SiC (space group P63mc), P_C at the (4,4) quadruple Shockley stacking fault (4SSF) on (0001), polytype 4H, Zhdanov numbers along the outward normal of the Si face, net charge +1; HSE06 on r²SCAN geometries (VASP) (remark: not checked against measurements; uncertain by about 0.01 eV from the potential step across the fault); segregation energy (on the site nearest the fault plane, negative if bound, from the bulk's cubic site, from the side of the polar fault on which the guest's energy is lower) 0.148 eV; segregation energy (on the lowest site near the fault, negative if bound, from the bulk's cubic site, from the side of the polar fault on which the guest's energy is lower) 0.097 eV
Ru (space group P63/mmc), interstitial N at the coherent twin boundary on (10-12); PBEsol on r²SCAN geometries (remark: not checked against measurements); segregation energy (on the lowest site in the fault, negative if bound) -1.081 eV
Cu (space group Fm-3m), substitutional Cr on the Cu site at the maximum of the generalized stacking fault energy (GSFE) curve for 1/2[1-10] slip on the (110) plane; PBEsol on r²SCAN geometries (remark: not checked against measurements); segregation energy (on the site nearest the fault plane, negative if bound) 0.093 eV; segregation energy (on the lowest site near the fault, negative if bound) -0.031 eV